When monoclinic SnGe2Si5C4 (space group Pm) is calculated with PET-MAD-S 1.6 (machine-learned potential), the energy of formation is 0.62 eV per atom.